{"formula": "GeInSbSe", "sg": "P3m1", "case": "using the GeGaSbSe cell parameters", "xc": "SevenNet-0+D3(BJ) (machine-learned potential)", "remark": "without LO-TO splitting", "ω_max(Γ) [cm^-1]": 271}